Computed values

compound & symmetry & system & theory & remark & result \\
\hline
Li2PbF6 & R3 & - & HSEsol & doubtful & hole mass (harmonic mean over directions) 4.517 m_e \\
Zn4Ag5Nb & P4/mmm, no. 123 & - & PET-OMat-S (machine-learned potential) & - & volume 16 Å³/atom \\
RbCaH3 (rubidium calcium hydride) & Pm-3m, no. 221 & biaxial ε_∥ = +1.6%, (001) plane & evGW@r2SCAN & - & computed smallest direct gap 7.403 eV \\
C5H5BrIN & P21/m, no. 11 & - & PET-MAD-S 1.6+D3(BJ) (machine-learned potential) & - & volume 14 Å³/atom \\
Fe3W2Si & P63/mmc, no. 194 & ↑↑↓ spin order & rMS-RPBEl & - & largest spin moment on one atom 2.132 μB \\
In6PAs5 & R3, no. 146 & - & PET-MAD-S 1.6 (machine-learned potential) & - & elastic constant C44 22.21 GPa; Poisson's ratio (Hill average) 0.300; Vickers hardness (empirical estimate) 4.023 GPa; longitudinal speed of sound in a polycrystal 4.145 km/s; transverse speed of sound in a polycrystal 2.217 km/s; elastic Debye temperature 243.0 K \\
ZnBeCu4Ge2Se6Te2 & Pm, no. 6 & biaxial ε_∥ = -0.8%, (001) plane & r2SCAN & - & longest distance from Cu to its first shell of neighbours 2.530 Å; strain normal to the (001) plane 0.527 % \\
MnGe7SeTe7 & Cm, no. 8 & - & PBEsol & - & volume 25 Å³/atom \\
Y2Ba2O5 & P4/mmm, no. 123 & - & SevenNet-0 (machine-learned potential) & - & lowest optical phonon at the zone centre (negative if imaginary) -54.98 cm⁻¹ \\
NaAlSi & P4/nmm & +2% biaxial strain in the (001) plane, other dimensions held & PBEsol+D3(BJ) & - & density of states within about 0.2 eV of the Fermi level 0.142 states/eV per atom; energy relative to the unstrained cell 5.874 meV/atom; mean in-plane stress, positive in tension 2.383 GPa \\
Hg2MnPN4 & Fmm2 & - & HSE06 & - & volume 13 Å³/atom \\
TiRh7 & Fm-3m & -2% biaxial strain in the (110) plane & SevenNet-l3i5 (machine-learned potential) & - & volume 14 Å³/atom \\
CBr4 & I-42m & at 1 GPa & r2SCAN+D3(BJ) & - & hole mass (harmonic mean over directions) 1.269 m_e \\
Mn8VW3 & P3m1, no. 156 & biaxial ε_∥ = +2.4%, (0001) plane & PBEsol & - & density of states within about 0.4 eV of the Fermi level 1.394 states/eV per atom; energy relative to the unstrained cell 21.15 meV/atom; mean in-plane stress, positive in tension 11.56 GPa \\
C8H26Al2N4 & P-1, no. 2 & biaxial ε_∥ = +1%, (001) plane & rVV10 & - & energy relative to the unstrained cell 0.028 meV/atom; mean in-plane stress, positive in tension 0.218 GPa \\
T′-lanthanum cuprate & - & biaxial ε_∥ = -0.8%, (100) plane & optB88-vdW+U & - & computed band gap 0.0 eV \\
CuAgPdO4 & Imma, no. 74 & - & PBEsol & doubtful: two programs disagree under PBEsol & formation energy -0.4 eV/atom \\
GaNi2Ti & P4/mmm, no. 123 & biaxial ε_∥ = -1.6%, (001) plane & HSE06 & - & density of states within about 0.2 eV of the Fermi level 0.533 states/eV per atom; mean Fermi velocity 4.021 10⁵ m/s \\
NbPtSe2Te2 & P-3m1 & - & LDA & - & formation energy -0.4 eV/atom \\
InK2H5 & P4/mmm, no. 123 & - & PET-OMat-S (machine-learned potential) & - & shear modulus (Hill average) 8.37 GPa; Young's modulus (Hill average) 21.18 GPa; elastic constant C11 28.88 GPa; elastic constant C12 1.47 GPa; elastic constant C13 7.35 GPa; elastic constant C33 53.81 GPa \\
C14H24N2NiO15P4 & C2/c, no. 15 & 0.5 GPa & LDA & - & largest spin moment on one atom 1.520 μB \\
NbSi5CGe5 & P3m1 & - & PBEsol & - & volume 20 Å³/atom \\
Cd6S5Se & R3m & - & Stillinger-Weber (force field) & - & bulk modulus 60 GPa \\
Mg2Pb3S3Se2 & Imm2 & - & r2SCAN & - & hole mass (harmonic mean over directions) 0.266 m_e \\